Task: estimate the AM05 result for Ag3TiZr2 (space group P4/mmm).
Answer: average DOS within approximately ±0.2 eV of the Fermi level 1.048 states/eV per atom, spin polarization near the Fermi level -0.93 % and maximum atom-resolved spin moment 0.517 Bohr magnetons

Q: What does optB88-vdW give for CaYZn2Ga2 (space group P-3m1)?
A: The average DOS within approximately ±0.2 eV of the Fermi level is 0.412 states/eV per atom.